1. hydroxylated monoclinic HfO2(-111), with 2.3 terminal OH and 2.3 bridging OH per nm², surface Hf atom (bonded to 7 O; 1.8 Å below the adsorbate-free surface's top heavy atom) beside reacted SiMe3(OMe) (split into C3H9Si (on O) and CH3O (on Hf)), coverage 0.76 per nm²: r2SCAN+rVV10 (remark: other products may be lower) shortest bond length Hf-O 2.06 Å, longest bond length Hf-O 2.30 Å